DFT results

Task: estimate the rev-vdW-DF2 on r2SCAN+rVV10 geometries result for one CO2 molecule in organosilicate glass (SiCOH) with CH3/Si = 1 (Si22C22O33H66 model) (at one cell's bottleneck, centred 1.25 Å from the nearest atom of the undisturbed glass, closest contact O to H 2.51 Å) (remark: not checked against measurements; the glass is a bond-switching model; the gas only turns or shifts at the saddle; one of the path's saddles is unconfirmed, so the barrier may be too low).
Answer: permeation barrier (highest point on the lowest-barrier path through the glass, relative to the free gas) 0.10 eV and migration barrier from the lowest-energy site to the highest saddle point on the most favorable path through the glass 0.37 eV

Task: estimate the rev-vdW-DF2 result for the reaction cyclo[CCHCHCHCHCH]* → cyclo[CCCHCHCHCH]* + H* on Si-terminated C54-TiSi2(111) (remark: this method missed its lab check).
Answer: activation energy from the adsorbed reactant 1.25 eV

Q: What does harmonic transition-state theory on r2SCAN+rVV10//rev-vdW-DF2 give for *N2H4 + *Cl → *NH2NH + *HCl on Ir(111) (remark: the same calculation in rev-vdW-DF2 missed its lab check on barriers)?
A: The log10 of the reverse rate coefficient in s⁻¹ per surface site at 300 °C, for unit coverages of the reacting species is 9.2.

Task: estimate the ωB97M(2)//PBE0-D3(BJ) result for the gas-phase reaction AlEt3(NH2Me) → AlEt3 + MeNH2 (remark: this method missed its lab check).
Answer: bond dissociation enthalpy at 298 K 113.3 kJ/mol

Q: What does r2SCAN + a Boltzmann size-effect model give for Cu (averaged over orientations, single crystal with fully diffuse surfaces) (remark: not checked against measurements)?
A: The line resistivity at 295 K (5 nm CD, aspect ratio 1) is 14.5 μΩ-cm, the line resistivity at 295 K (10 nm CD, aspect ratio 1) is 8.12 μΩ-cm, the line resistivity at 295 K (20 nm CD, aspect ratio 1) is 4.88 μΩ-cm and the line resistivity at 295 K (50 nm CD, aspect ratio 1) is 2.89 μΩ-cm.

Task: estimate the B2GP-PLYP-D3(BJ)//ωB97X-D3(BJ) result for the gas-phase dissociative ionization e⁻ + RuCpEt → RuEt⁺ (rearranged) + Cp + 2 e⁻ (remark: not checked against measurements).
Answer: thermochemical onset at 0 K 11.26 eV

Q: What does DFT-LDA give for wurtzite ZnO with 2.08% of the anions replaced by S (stress-free, Zn48O47S cell, single domain) (remark: the same calculation in r2SCAN+rVV10 missed its lab check)?
A: The d33 piezoelectric coefficient is 11.5 pm/V, the d31 piezoelectric coefficient is -5.8 pm/V, the d15 piezoelectric coefficient is -13.9 pm/V and the thin-film piezoelectric coefficient d33,f along c, substrate-clamped is 5.49 pm/V.

Task: estimate the RPBE//rev-vdW-DF2 result for the (001) facet of Ni2Si in Pnma (outer planes as cut: Ni/Si/Ni/Ni at depths of 0.0/0.6/1.0/1.9 Å, axes: 5.0 × 3.7 × 7.0 Å) (remark: not checked against measurements).
Answer: surface formation energy 1.75 J/m^2

Task: estimate the PBE0-D3(BJ) result for gaseous Ca(nacnac)2 (nacnac: N,N'-dimethyl-2,4-pentanediiminato).
Answer: magnitude of the dipole moment 0.01 D, highest occupied molecular orbital (HOMO) energy -4.98 eV, calculated HOMO–LUMO gap 4.46 eV, zero-point correction 1010.2 kJ/mol, S°(298 K) 680 J/(mol K) and ω of the strongest IR band (harmonic) 1544 cm-1

Q: What does optB88-vdW//rev-vdW-DF2 give for BH2Cl adsorbed on Rh(211) (remark: the same calculation in rev-vdW-DF2 missed its lab check on binding energies)?
A: The adsorption free energy in the harmonic approximation at 200 °C and 10 Pa is -1.12 eV, the adsorption free energy in the harmonic approximation at 300 °C and 10 Pa is -0.86 eV and the adsorption free energy in the harmonic approximation at 400 °C and 10 Pa is -0.60 eV.

Q: What does rev-vdW-DF2 give for the reaction Co(CO)2* → Co(CO)* + CO* on Co/Si-terminated CoSi(100) precovered with 8.5 SiCl per nm² (1.17 nm² cell) (remark: this method missed its lab check on clean surfaces' barriers; the layer rearranges into a higher form than its reference, and a lower one may exist; the search may have missed a lower arrangement of the layer; only an estimate, as no saddle converged)?
A: The activation energy from the adsorbed reactant is 0.23 eV and the reverse activation barrier from the separately adsorbed products is 1.30 eV.

Q: What does r²SCAN give for Cu on Zn's site at the I1 stacking fault on (0001) in ZnO in P63mc (charge -1) (remark: not checked against measurements; the charge may not stay on the guest)?
A: The dopant segregation energy at the site closest to the fault plane, taken from the side of the polar fault with the lower dopant energy, negative values meaning segregation is favored is 0.039 eV and the minimum segregation energy over sites near the planar fault, for the side of the polar fault on which the defect has the lower energy, negative if bound to the fault is -0.009 eV.

Q: What does RPBE//r2SCAN+rVV10 give for the reaction O(surface) + F2(g) → 2 F(surface) + 1/2 O2(g) on α-cristobalite SiO2(101) with 4.9 F per nm², after replacing 2.5 O per nm² by 2 F each (1.63 nm² cell) (remark: not checked against measurements)?
A: The mean energy of reaction for building up this coverage from zero is -3.75 eV.

Q: What does ωB97M-V/C-PCM//B3LYP-D4 give for the aqueous cleavage of the Ga-O bond of Ga(OH)2(H2O)-OSn(OH)3 (a cluster model of an oxide of In, Ga, Zn or Sn, such as IGZO or ITO) by F⁻ (3 further explicit waters, etchant at 1 mol/L, a path on which the metal first binds the new group) (remark: this method missed its lab check; the metal has fewer neighbors than in many solids, so may react far more easily than its film; the metal may hold too few waters; ωB97M-V's barriers on metals are below measured ones; forms with a further bridge, which can be much lower, were left out)?
A: The activation free energy at 25 °C (largest rise from the reactants or any earlier minimum) is 24.4 kJ/mol and the log₁₀(k_TST/s⁻¹) per bond (25 °C, [etchant] = 1 M) is 8.5.

Task: estimate the HSE06 on r2SCAN+rVV10 geometries result for wurtzite GaN with Gd on 8.33% of the cation sites ((0001) film at +2% biaxial strain, one quasi-random Ga44Gd4N48 cell, lowest unconstrained path found for polarization reversal in 48 formula units) (remark: not checked against measurements).
Answer: energy barrier for polarization reversal 84.7 meV per formula unit

Q: What does harmonic transition-state theory on RPBE//rev-vdW-DF2 give for the reaction cyclo[C(CH2CH3)(SiI3)CHCHCHCH]* → cyclo[C(CH2CH3)(SiI2)CHCHCHCH]* + I* on Ru/Si-terminated CsCl-type RuSi(110)?
A: The log10 of the reverse rate coefficient in s⁻¹ per surface site at 300 °C, for unit coverages of the reacting species is -4.2 and the log10 of the reaction probability per gas-surface collision at 300 °C is -11.5.